Computed values

r2SCAN-D4/SMD//B3LYP-D4 run on Si-N bond breaking by H2O (H3PO4-assisted, aqueous, Si3N4 cluster model Si(NH2)3-N(SiH3)2), associative attack at 1 molar etchant, with 3 more water molecules included explicitly (remark: this method missed its lab check; in ωB97M-V/SMD it lies below a neighboring minimum, so is no barrier from that side) finished: G(TS3, H transfer) − G(isolated reactants) at 25 °C = -63.6 kJ mol⁻¹
ωB97M-V/C-PCM//B3LYP-D4 run on aqueous hydrolysis of the silicon–nitrogen bond by H2O in silicon nitride modeled as the Si(NH2)F2-NHSiH3 cluster, associative mechanism, in pure water, 3 extra water molecules treated explicitly (remark: this method missed its lab check; in ωB97M-V/SMD it lies below a neighboring minimum, so is no barrier from that side) finished: free energy of the third transition state (2 hydrogen transfers) relative to the isolated reactants at 25 °C = 39.4 kJ mol⁻¹
PBE0-D3(BJ)/SMD//B3LYP-D4 run on Si(NH2)2F-NHSiH3 + HF reaction in water (Si–N bond breaking, silicon nitride cluster model), associative attack at 1 molar etchant, with 6 more water molecules included explicitly (remark: this method missed its lab check; in ωB97M-V/SMD it lies below a neighboring minimum, so is no barrier from that side) finished: G(TS3, H transfer) − G(isolated reactants) at 25 °C = -1.9 kJ mol⁻¹, Gibbs free energy of the fourth transition state (2 H transfers) relative to the separated reactants at 25 °C = -24.8 kJ mol⁻¹
ωB97M-V/C-PCM//B3LYP-D4 run on splitting of the silicon model compound SiH(SiH3)(OH)-SiH3 at the Si-Si bond by the F⁻ anion in water, associative attack at 1 molar etchant, with 3 more water molecules included explicitly (remark: this method missed its lab check; in ωB97M-V/SMD it lies below a neighboring minimum, so is no barrier from that side) finished: G(TS3, H transfer) − G(isolated reactants) at 25 °C = 39.6 kJ mol⁻¹
r2SCAN-D4/SMD//B3LYP-D4 run on the aqueous cleavage of the Si-O bond of SiF3-OB(OH)2 (a cluster model of borosilicate glass) by HF, 3 further explicit waters, etchant at 1 mol/L, associative path (remark: this method missed its lab check; in ωB97M-V/SMD it lies below a neighboring minimum, so is no barrier from that side) finished: G(TS3, H transfer) − G(isolated reactants) at 25 °C = -6.8 kJ mol⁻¹
PBE0-D3(BJ)/SMD//B3LYP-D4 run on the aqueous cleavage of the Si-N bond of Si(NH2)(OH)2-NHSiH3 (a cluster model of silicon nitride) by water, 3 further explicit waters, in pure water, associative path (remark: this method missed its lab check; in ωB97M-V/SMD it lies below a neighboring minimum, so is no barrier from that side) finished: G(TS3, H transfer) − G(isolated reactants) at 25 °C = 23.0 kJ mol⁻¹, ΔG(isolated reactants → Si–N cleavage TS4) at 25 °C = 15.5 kJ mol⁻¹
ωB97M-V/C-PCM//B3LYP-D4 run on the aqueous cleavage of the Si-Si bond of SiH(OSiH3)2-SiH3 (a cluster model of silicon's native oxide) by HF, 3 further explicit waters, etchant at 1 mol/L, associative path (remark: this method missed its lab check; in ωB97M-V/SMD it lies below a neighboring minimum, so is no barrier from that side) finished: free energy of the third transition state (2 hydrogen transfers) relative to the isolated reactants at 25 °C = 72.9 kJ mol⁻¹
ωB97M-V/C-PCM//B3LYP-D4 run on the aqueous cleavage of the Si-Si bond of Si(SiH3)F2-SiH3 (a cluster model of silicon) by F⁻ with NH4⁺, 3 further explicit waters, etchant at 1 mol/L, its parts already together, associative path (remark: this method missed its lab check; in ωB97M-V/SMD it lies below a neighboring minimum, so is no barrier from that side) finished: free energy of the third transition state (2 hydrogen transfers) relative to the isolated reactants at 25 °C = 40.0 kJ mol⁻¹